We ran spin-polarised G0W0 from r²SCAN on Sc6ReO12 in R-3 (start: r²SCAN) and found that its energy of the lowest unoccupied d state above the CBM (G0W0 from r2SCAN) is 0.00 eV.
We ran spin-polarised G0W0 from r²SCAN on NbSiO4 in I4_1/amd (start: r²SCAN) and found that its energy of the lowest unoccupied d state above the CBM (G0W0 from r2SCAN) is 0.00 eV.